DFT results

[r²SCAN+rVV10] ErYSeO₆ in P312 (remark: 4f levels left out): theoretical band gap = 2.66 eV
[r²SCAN+U] Mn3FeV2F12 in P-1: volume = 12.6 Å³ per atom
[r2SCAN meta-GGA] MnPtO4 in I41md, (301) surface: surface energy = 1.68 J/m²
[B3LYP] HfTaN3 in Cmcm: theoretical least direct gap = 1.01 eV, density = 11.81 g/cm³, energy above competing phases = 97 meV/atom
[r²SCAN+U] NiGeWO₆ in Pnc2: density = 7.50 g/cm³, energy above competing phases = 69 meV/atom
[r2SCAN meta-GGA] TiCrPt₆ in P6₃/mmc: volume = 15.0 Å³ per atom
[r2SCAN meta-GGA] Ba₃BiSnO₄ in P1̄: density = 5.44 g/cm³, energy above competing phases = 105 meV/atom, cohesive energy = 4.74 eV/atom
[r²SCAN+rVV10] Mg₁₀MnBi₆Te₂ in P3m1: volume = 29.6 Å³ per atom
[r2SCAN meta-GGA] Nb₂V₅Cu₃ in Amm2: largest atomic moment = 1.17 μB, magnetisation = 0.03 T, size of the spin polarisation at Fermi level = 5 %
[r2SCAN meta-GGA] RbKBa₅MgFe₄W₂O₁₉ in P3m1: formation energy = -2.50 eV per atom
[r2SCAN meta-GGA] SrMnN in Cmcm (remark: not an altermagnet): spin polarisation of a current along its best direction = 0.00 %, largest altermagnetic splitting = 0.00 eV, mean altermagnetic splitting = 0.000 eV
[r²SCAN+rVV10] K₈Ti₉Te₁₈ in Cm: volume = 30.1 Å³ per atom